Simulation summary

PET-MAD-S 1.6 (machine-learned potential) predicts that a (010)-oriented surface of Ba2Pt2In (C2/c) (6.2 Å film) has an E_surf of 0.78 J m-2.
MS-PBEl predicts that the (0001) surface of Rh2Cu2Zn3 (R-3m) (12.0 Å film) (remark: doubtful: it includes the strain energy of another functional's geometry) has an E_surf of 1.45 J m-2.